Computed values

PBEsol run on Cs2Se in Fdd2, (010) surface, 4.8 Å film finished: ionisation energy = 2.7 eV
HSE06 run on Cs2RhF4Cl2 (100) in #139, d_slab = 13.8 Å finished: ionisation energy = 7.5 eV
BEEF-vdW run on Ag2SbF8 (001) in #12, d_slab = 8.8 Å finished: ionisation energy = 7.5 eV
r2SCAN run on LaSe2 in Immm, (100) surface, 4.3 Å film finished: ionisation energy = 5.2 eV
r2SCAN run on RbKZn2P2 (11-20) in #164, d_slab = 6.1 Å finished: ionisation energy = 4.0 eV
r²SCAN+rVV10 run on TlGeF2Br in #11, 2D form, 1 monolayer finished: ionisation energy = 6.0 eV
HSE06@PBE run on AgF2H (11-20) in #166, d_slab = 5.5 Å finished: ionisation energy = 7.5 eV
HSE06 run on RhSbO4 (010) in #14, d_slab = 4.6 Å finished: ionisation energy = 8.5 eV